DFT results

UCoAl4 [P-62m], +2% uniaxial strain along [0001] | MACE-MPA-0 (machine-learned potential) | E_strained − E_unstrained: 2.938 meV atom⁻¹ | uniaxial stress (+ tensile, − compressive): 2.895 GPa
La3Cu3Bi4 [No. 220], +2% strain along the [110] axis, no transverse cell relaxation | DFT (r2SCAN) | E_strained − E_unstrained: 3.551 meV atom⁻¹ | uniaxial stress (+ tensile, − compressive): 2.312 GPa
SrCaZnP2 [No. 36], biaxially strained by -2% in the (001) plane | PET-OMat-S+D3(BJ) (machine-learned potential) | E_strained − E_unstrained: 6.932 meV atom⁻¹ | direction-averaged in-plane stress σ_ip (positive for tension): -2.468 GPa
BaMg2Au2 [No. 139], +1.5% strain along the [001] axis, no transverse cell relaxation | PET-OMAD-S (machine-learned potential) | E_strained − E_unstrained: 1.246 meV atom⁻¹ | uniaxial stress (+ tensile, − compressive): 1.078 GPa
ordered Mg0.25Zn0.75Pt [No. 139], biaxially strained by +1.2% in the (100) plane | PET-OMAD-S (machine-learned potential) | E_strained − E_unstrained: 2.577 meV atom⁻¹ | direction-averaged in-plane stress σ_ip (positive for tension): 2.483 GPa
Fe3Co3Pt2 [No. 69], biaxially strained by -2.25% in the (010) plane | DFT-PBEsol (remark: doubtful) | E_strained − E_unstrained: 11.85 meV atom⁻¹
In2Ga3P4As [Cm], -1% uniaxial strain along [100] | DFT (r2SCAN) | E_strained − E_unstrained: 0.995 meV atom⁻¹ | uniaxial stress (+ tensile, − compressive): -1.343 GPa
Ge2Te5 [No. 12], strained +3.6% in shear between [100] and [010] | SevenNet-l3i5 (machine-learned potential) | E_strained − E_unstrained: 0.822 meV atom⁻¹ | shear stress τ: 0.230 GPa
laitakarite (Bi4Se3), biaxially strained by -1% in the (10-10) plane | GFN1-xTB (tight binding) | E_strained − E_unstrained: 1.387 meV atom⁻¹ | direction-averaged in-plane stress σ_ip (positive for tension): -0.796 GPa
wurtzite GaP [P63mc], +3.38% shear strain between [1-100] and [11-20] | SevenNet-0 (machine-learned potential) | E_strained − E_unstrained: 2.151 meV atom⁻¹ | shear stress τ: 0.992 GPa
zinc-blende indium nitride, strained +2.25% in shear between [110] and [001] | DFT (r2SCAN) | E_strained − E_unstrained: 2.020 meV atom⁻¹ | shear stress τ: 1.868 GPa
LuPdAl [No. 62], ε_[001] = +1.5%, uniaxial | PET-OMAD-S (machine-learned potential) | E_strained − E_unstrained: 1.316 meV atom⁻¹ | uniaxial stress (+ tensile, − compressive): 1.491 GPa
ScNi2Pt2Au [No. 44], +2.4% biaxial strain parallel to (001), zero out-of-plane strain | DFT (r2SCAN) (remark: doubtful) | E_strained − E_unstrained: 21.39 meV atom⁻¹
Ag2HgPbS2Te2 [C2], +1% uniaxial strain along [010] | MACE-MPA-0 (machine-learned potential) | E_strained − E_unstrained: 0.136 meV atom⁻¹ | uniaxial stress (+ tensile, − compressive): 0.142 GPa
C4H4GaI3N2 [No. 2], biaxially strained by +0.8% in the (001) plane | r²SCAN+D3(BJ) | E_strained − E_unstrained: 0.135 meV atom⁻¹ | direction-averaged in-plane stress σ_ip (positive for tension): 0.135 GPa
Zn3InAlSe6 [R3], +3% biaxial strain in the (0001) plane | MACE-MPA-0 (machine-learned potential) | E_strained − E_unstrained: 12.21 meV atom⁻¹ | direction-averaged in-plane stress σ_ip (positive for tension): 2.380 GPa
orthorhombic copper zinc silicon selenide, +2% biaxial strain parallel to (010), zero out-of-plane strain | SevenNet-0 (machine-learned potential) | E_strained − E_unstrained: 7.103 meV atom⁻¹ | direction-averaged in-plane stress σ_ip (positive for tension): 2.509 GPa
In6WO12 [No. 148], biaxially strained by +1.6% in the (10-10) plane | DFT-PBEsol | E_strained − E_unstrained: 4.302 meV atom⁻¹ | direction-averaged in-plane stress σ_ip (positive for tension): 3.594 GPa
MgIrSn2 [No. 63], ε_[001] = -1.5%, uniaxial | PET-OMat-S (machine-learned potential) | E_strained − E_unstrained: 1.407 meV atom⁻¹ | uniaxial stress (+ tensile, − compressive): -1.403 GPa
Cd3Zn3S2Se4 [No. 6], biaxially strained by +1.6% in the (001) plane | Stillinger-Weber (force field) | E_strained − E_unstrained: 5.098 meV atom⁻¹ | direction-averaged in-plane stress σ_ip (positive for tension): 2.100 GPa
MoRu5 [Cmmm], +2% biaxial strain in the (001) plane | PET-OMat-S (machine-learned potential) | E_strained − E_unstrained: 12.48 meV atom⁻¹ | direction-averaged in-plane stress σ_ip (positive for tension): 7.061 GPa
CSi5 [No. 155], biaxially strained by +1% in the (0001) plane | DFT-PBEsol | E_strained − E_unstrained: 2.777 meV atom⁻¹ | direction-averaged in-plane stress σ_ip (positive for tension): 2.762 GPa
Ta3NbFe4Co4Ga4 [P-43m], -1.5% biaxial strain in the (111) plane | PET-OMat-S (machine-learned potential) | E_strained − E_unstrained: 7.422 meV atom⁻¹ | direction-averaged in-plane stress σ_ip (positive for tension): -6.191 GPa
rhombohedral bismuth selenide, ε_[1-100] = +3%, uniaxial | PET-OMat-S+D3(BJ) (machine-learned potential) | E_strained − E_unstrained: 4.285 meV atom⁻¹ | uniaxial stress (+ tensile, − compressive): 1.634 GPa